Simulation summary

* ScPb₂SbO₆ in Imm2: AFQMC on cohesion (with the RPA's size correction) AFQMC atomization energy per atom 5.043 eV/atom, ratio of the correlation contribution to the total cohesive energy 48 %
* SbSiSe in C2/m: AFQMC on cohesion (with the RPA's size correction) AFQMC atomization energy per atom 3.582 eV/atom, ratio of the correlation contribution to the total cohesive energy 55 %
* TlSbTe₂ in R3̄m: AFQMC on cohesion (with the RPA's size correction) AFQMC atomization energy per atom 2.72 eV/atom, ratio of the correlation contribution to the total cohesive energy 78 %
* AlScCO in R3̄m: AFQMC on cohesion (with the RPA's size correction) AFQMC atomization energy per atom 6.35 eV/atom, ratio of the correlation contribution to the total cohesive energy 31 %